First-principles data

Calculations on an oxygen-on-chlorine substitution (O$_{\mathrm{Cl}}$) in double perovskite ErNaCs$_2$Cl$_6$ with r2SCAN+rVV10 with HSE06 band edges yield a spectral width of the emission at T = 300 K (e⁻ capture, initial q = 0) of 0.69 eV.
Calculations on a beryllium-on-boron substitution (Be$_{\mathrm{B}}$) in CaAlO$_4$B [Ccc2] with r2SCAN with HSE06 band edges yield a spectral width of the emission at T = 300 K (e⁻ capture, initial q = 0) of 0.82 eV.
Calculations on a nitrogen-on-oxygen substitution (N$_{\mathrm{O}}$) in zirconium molybdate (ZrMo$_2$O$_8$) [C2/m] (atomic position 4i: 0.39, 0, 0.63) with r2SCAN+rVV10 with HSE06 band edges (remark: further charges may be stable) yield a spectral width of the emission at T = 300 K (e⁻ capture, initial q = 0) of 0.77 eV.
With r2SCAN with HSE06 band edges, we obtain for interstitial O in Rh2O3 [Pbcn] a spectral width of the emission at T = 300 K (e⁻ capture, initial q = +2) of 0.20 eV.
With r2SCAN with HSE06 band edges, we obtain for a nickel-on-zirconium substitution (Ni$_{\mathrm{Zr}}$) in orthorhombic perovskite calcium zirconium sulfide (remark: further charges may be stable) a spectral width of the emission at T = 300 K (e⁻ capture, initial q = -1) of 0.38 eV.
With r2SCAN with HSE06 band edges, we obtain for the oxygen vacancy (V$_{\mathrm{O}}$) in barium zirconate (BaZrO$_3$) [R$\bar{3}$c] (remark: further charges may be stable) a PL band width W(300 K) for hole capture by the +1 state of 0.58 eV.
Calculations on a native aluminum interstitial (Al$_{\mathrm{i}}$) in gallium aluminum nitride GaAl$_2$N$_3$ [Cc] with r2SCAN with HSE06 band edges yield a PL band width W(300 K) for hole capture by the +1 state of 0.63 eV.
With r2SCAN with HSE06 band edges, we obtain for a beryllium-on-aluminum substitution (Be$_{\mathrm{Al}}$) in pyrope (Al$_2$Mg$_3$Si$_3$O$_{12}$) (remark: further charges may be stable) a spectral width of the emission at T = 300 K (e⁻ capture, initial q = 0) of 0.88 eV.
With r2SCAN with HSE06 band edges, we obtain for Mn on Al's site in Al2O3 [Pbcn] (remark: further charges may be stable) a PL band width W(300 K) for hole capture by the -1 state of 0.80 eV.
With r2SCAN with HSE06 band edges, we obtain for an iron-on-germanium substitution (Fe$_{\mathrm{Ge}}$) in Be$_2$GeSiAs$_4$ [I$\bar{4}$] a spectral width of the emission at T = 300 K (e⁻ capture, initial q = 0) of 0.22 eV.
With r2SCAN with HSE06 band edges, we obtain for an iron-on-zinc substitution (Fe$_{\mathrm{Zn}}$) in barium zinc oxide BaZn$_2$O$_3$ [Immm] a spectral width of the emission at T = 300 K (e⁻ capture, initial q = +2) of 0.67 eV.
With r2SCAN with HSE06 band edges, we obtain for O vacancy in monoclinic RbTaO3 [C2/m] (site 4i at 0.12 0 0.45) a PL band width W(300 K) for hole capture by the +1 state of 0.72 eV.
Calculations on an iron-on-cadmium substitution (Fe$_{\mathrm{Cd}}$) in ordered Hg$_{0.25}$Cd$_{0.75}$Te [P$\bar{4}$3m] with r2SCAN+rVV10 with HSE06 band edges yield a spectral width of the emission at T = 300 K (e⁻ capture, initial q = +1) of 0.21 eV.
Calculations on a holmium-on-calcium substitution (Ho$_{\mathrm{Ca}}$) in Sr$_6$CaHfB$_6$O$_{18}$ [R$\bar{3}$] with r2SCAN with HSE06 band edges yield a PL band width W(300 K) for hole capture by the 0 state of 0.80 eV.
Calculations on the oxygen vacancy (Vac$_{\mathrm{O}}$) in beta-silver metavanadate [Cm] (2a site at (0.43, 0, 0.85)) with r2SCAN with HSE06 band edges yield a PL band width W(300 K) for hole capture by the +1 state of 0.48 eV.
With r2SCAN with HSE06 band edges, we obtain for a manganese-on-magnesium substitution (Mn$_{\mathrm{Mg}}$) in magnesium imide (MgNH) [P6/m] (6j site at (0.07, 0.43, 0)) a spectral width of the emission at T = 300 K (e⁻ capture, initial q = +1) of 0.68 eV.
With r2SCAN+rVV10 with HSE06 band edges, we obtain for interstitial hydrogen (H$_{\mathrm{i}}$) in Na$_3$SiSe$_4$ [P2$_1$/c] a spectral width of the emission at T = 300 K (e⁻ capture, initial q = 0) of 0.50 eV.
Calculations on the fluorine vacancy (V$_{\mathrm{F}}$) in lithium hexafluoroarsenate (LiAsF$_6$) [R$\bar{3}$] with r2SCAN with HSE06 band edges yield a PL band width W(300 K) for hole capture by the 0 state of 0.99 eV.
With r2SCAN with HSE06 band edges, we obtain for Mo vacancy in MgMo3S4 [P-1] (site 2i at 0.46 0.1 0.77) (remark: further charges may be stable) a spectral width of the emission at T = 300 K (e⁻ capture, initial q = 0) of 0.20 eV.
Calculations on interstitial H in BeAs2 [C2/c] with r2SCAN with HSE06 band edges (remark: further charges may be stable) yield a PL band width W(300 K) for hole capture by the -1 state of 0.24 eV.
With r2SCAN with HSE06 band edges, we obtain for a zirconium-on-yttrium substitution (Zr$_{\mathrm{Y}}$) in high-temperature yttrium borohydride (remark: further charges may be stable) a PL band width W(300 K) for hole capture by the 0 state of 0.69 eV.
With HSE06, we obtain for the fluorine vacancy (V$_{\mathrm{F}}$) in rhombohedral aluminum fluoride a PL band width W(300 K) for hole capture by the 0 state of 1.08 eV.
Calculations on a sulfur-on-zinc antisite defect (S$_{\mathrm{Zn}}$) in ordered Mg$_{0.5}$Zn$_{0.5}$S [P$\bar{4}$m2] with r2SCAN with HSE06 band edges yield a PL band width W(300 K) for hole capture by the -1 state of 0.57 eV.
Calculations on an iron-on-bismuth substitution (Fe$_{\mathrm{Bi}}$) in lanthanum bismuth oxide LaBiO$_4$ [C2/c] with r2SCAN with HSE06 band edges (remark: further charges may be stable) yield a PL band width W(300 K) for hole capture by the 0 state of 0.49 eV.